Calculated properties

Task: estimate the DFT-r2SCAN result for rutile CrO2 [P4_2/mnm].
Answer: Cr atomic magnetic moment μ(Cr) 1.83 Bohr magnetons and O atomic magnetic moment μ(O) -0.11 Bohr magnetons

Task: estimate the DFT-r2SCAN result for LaRh2Si2 [I4/mmm].
Answer: one-dimensional r.m.s. amplitude of vibration of lanthanum atoms at 298 K 0.072 Å, one-dimensional r.m.s. amplitude of vibration of rhodium atoms at 298 K 0.063 Å and one-dimensional r.m.s. amplitude of vibration of silicon atoms at 298 K 0.074 Å

Q: What does DFT-HSE06 give for electron transport in half-Heusler DyAuPb?
A: The 600 K Seebeck coefficient when doped to 1e+18 carriers per cubic centimeter is -29 μV/K, the 600 K Seebeck coefficient when doped to 1e+19 carriers per cubic centimeter is -60 μV/K, the 600 K Seebeck coefficient when doped to 1e+20 carriers per cubic centimeter is -165 μV/K and the 600 K Seebeck coefficient when doped to 1e+21 carriers per cubic centimeter is -60 μV/K.

Task: estimate the r2SCAN+U result for V2SiO5 [Fddd].
Answer: cv at 298 K 0.650 J/g·K